Simulation summary

compound  case  method  remark  core-level O 1s binding energy (from the vacuum level of the adsorbate-free surface, calibrated to one measured line) [eV]
β-Si3N4(0001) with 6.0 NH2 and 6.0 NH per nm²  O atom (in a molecule with no bond to the surface; bonded to C and Hf; O-C 1.43 Å, O-Hf 1.94 Å; one of 3 alike) of intact adsorbed Hf(OtBu)4, coverage 0.67 per nm²  HSE06 ΔSCF on r2SCAN+rVV10 geometries  its lab check passed, but had no case like this  535.63